GGA-PBE gives the (11-20) facet of ordered Cd0.5Zn0.5Te (space group P3m1, trigonal) (film 9.0 angstroms in thickness) a surface energy per unit area of 0.1 J/m2. r²SCAN gives the (100) facet of Sn3Si2CGe4 (space group Imm2, orthorhombic) (film 8.0 angstroms in thickness) (remark: doubtful: it includes the strain energy of another functional's geometry) a surface energy per unit area of 1.0 J/m2.